Calculated properties

compound	space group	theory	total magnetic moment per atom [μB per atom]
SrTh5Sb3	Pm	r2SCAN+rVV10	0.0
Nb2Mo2O11	P21212	DFT (r2SCAN)	0.0